First-principles data

## Zn4Ta2O9 (P-3c1), carriers: electrons
HSE06 results
HSE06 minimum same-k energy spacing from the lowest conduction band to the next near the conduction band minimum (up to 5 eV): 0.27 eV

## strontium dialuminate (P63/m)
HSE06 results
HSE06 minimum same-k energy spacing from the lowest conduction band to the next near the conduction band minimum (up to 5 eV): 0.58 eV

## gallium orthophosphate (Pna21)
HSE06 results
HSE06 minimum same-k energy spacing from the lowest conduction band to the next near the conduction band minimum (up to 5 eV): 1.34 eV

## MgCdBe2S4 (Pc), carriers: electrons
HSE06 results
HSE06 minimum same-k energy spacing from the lowest conduction band to the next near the conduction band minimum (up to 5 eV): 0.62 eV

## Sr3(BO3)As (P63/mmc)
HSE06 results
HSE06 minimum same-k energy spacing from the lowest conduction band to the next near the conduction band minimum (up to 5 eV): 0.58 eV

## normal spinel magnesium gallate
HSE06 results
HSE06 minimum same-k energy spacing from the lowest conduction band to the next near the conduction band minimum (up to 5 eV): 2.89 eV

## beta-Y2Si2O7 (C2/m)
HSE06 results
HSE06 minimum same-k energy spacing from the lowest conduction band to the next near the conduction band minimum (up to 5 eV): 0.97 eV

## barium acetylide (P3121)
HSE06 results
HSE06 minimum same-k energy spacing from the lowest conduction band to the next near the conduction band minimum (up to 5 eV): 0.80 eV

## Ga2Ge2O7 (P21/c), carriers: electrons
HSE06 results
HSE06 minimum same-k energy spacing from the lowest conduction band to the next near the conduction band minimum (up to 5 eV): 2.22 eV

## MgBe2Al2N4 (P-3m1)
HSE06 results
HSE06 minimum same-k energy spacing from the lowest conduction band to the next near the conduction band minimum (up to 5 eV): 0.21 eV

## Sc4Sn3O12 (P-1), carriers: electrons
HSE06 results
HSE06 minimum same-k energy spacing from the lowest conduction band to the next near the conduction band minimum (up to 5 eV): 0.98 eV

## Ba4Sn3O10 (I4/mmm)
HSE06 results
HSE06 minimum same-k energy spacing from the lowest conduction band to the next near the conduction band minimum (up to 5 eV): 1.36 eV